{"formula": "HfCl4", "sg": "P2/c", "xc": "MACE-MPA-0+D3(BJ) (machine-learned potential)", "heat of formation [eV/atom]": -2.07, "lab value": "formation enthalpy = -991.9 kJ/mol (298 K)"}
{"formula": "BrClPd", "sg": "P2/c", "case": "2:2 superlattice", "xc": "rev-vdW-DF2", "heat of formation [eV/atom]": -0.53}